{"formula": "CuLa2Ca", "sg": "No. 166", "xc": "PBEsol", "formation energy per atom [eV/atom]": 0.10}
{"formula": "Ti4AuIn3", "sg": "P4/mmm", "xc": "r2SCAN", "formation energy per atom [eV/atom]": -0.29}